First-principles data

## CaThN2 (R-3m)
r2SCANh, of the electrons alone, at long wavelengths results
optical anisotropy Δn: 0.237
index of refraction: 2.536

## CrMgO4(112) slab (Cmcm, #63), nonmagnetic calculation
r2SCAN+rVV10 results
surface energy γ: 0.70 J/m²